Computed values

With HISS, we obtain for oxygen vacancy (V_O) close to the interface between amorphous SiO2 and amorphous InGaZnO4 (model 2) (depth in a-SiO2 = 1.8 Å, relative to interface 2) (remark: one site in one model; a metastable level in HSE06; the same calculation in HSE06 missed its lab check) a thermodynamic charge-state transition energy (+1/0) measured from the valence band top of amorphous InGaZnO4 of 2.89 eV.